First-principles data

Compound & Symmetry & Theory & Remark & Lattice contribution to the thermal conductivity along a at 300 K (Boltzmann transport, r2SCAN functional) [W m⁻¹ K⁻¹] & r2SCAN lattice thermal conductivity κ$_L$ in the b direction at 300 K from the phonon Boltzmann equation [W m⁻¹ K⁻¹] & κ$_L$,c(300 K) from DFT (r2SCAN) + phonon BTE [W m⁻¹ K⁻¹] & Lattice contribution to the thermal conductivity at 300 K (directional average, single isotope per element, r2SCAN + BTE) [W m⁻¹ K⁻¹] & Maximum directional lattice thermal conductivity at 300 K from the Boltzmann transport equation with r2SCAN [W m⁻¹ K⁻¹] \\
\hline
Na$_2$MnCl$_4$ & Pbam, No. 55 & DFT-r2SCAN & without scattering by spins & 0.91 & 0.90 & 1.49 & 1.10 & 1.49 \\